First-principles data

compound; symmetry; system; theory; remark; result
CdMgSSe; Pmc21; (010) face, thickness t = 7.2 Å; GGA-PBEsol; -; electron affinity (EA) 4.17 eV
HfPd4Zn5; P4/mmm; (110) surface, 6.5 Å film; HISS; doubtful: it includes the strain energy of another functional's geometry; surface energy per unit area 1.39 J/m2
Nb3W5; Im-3m; neutral W-on-Nb antisite, 32-atom supercell; r²SCAN+D3(BJ); -; N(E) within ~0.4 eV of EF 0.464 states/eV per atom
Al2Cu9Ge; P4/mmm; -; GGA-PBEsol; -; N(E) within ~0.4 eV of EF 0.297 states/eV per atom
Ga4BAs5; I-4; Ge substituting for As (next to 4 Ga), 1 in 15; TM; doubtful: it includes the strain energy of another functional's geometry; substitutional energy 1.32 eV
Al5Mo; P6322; substitutional Cd on the Mo site, 1 out of 6; DFT-LDA; -; N(E) within ~0.4 eV of EF 0.296 states/eV per atom
Ir7Zn; Fm-3m; neutral Ir-on-Zn antisite, Ir-rich environment, 32 atoms per supercell; r²SCAN+SOC; doubtful; ΔEf 0.18 eV
InNi5Te; P4/mmm; substitutional I on the Te site, 1 out of 4; GGA-PBEsol; -; N(E) within ~0.4 eV of EF 0.687 states/eV per atom
CaPtP; Pmc21; (110) surface, 7.7 Å film; rev-vdW-DF2; doubtful: it includes the strain energy of another functional's geometry; surface energy per unit area 1.48 J/m2
Ni5Pt4; -; (100) film, roughly 8 Å in thickness, corresponding to a {110} face of the cubic parent; r²SCAN; -; magnetic moment per atom 0.65 μ_B/atom
Ga3ZnZr2; R-3m; neutral O interstitial, 24-atom host supercell, chemical potentials taken from the elemental phases; BEEF-vdW; doubtful: it includes the strain energy of another functional's geometry; ΔEf -1.43 eV
Ag6MnPt2; Immm; -; r²SCAN; -; "N(E) within ~0.4 eV of EF 0.262 states/eV per atom; spin polarization near the Fermi level 1.35 %; highest spin moment of any atom 4.222 μ_B"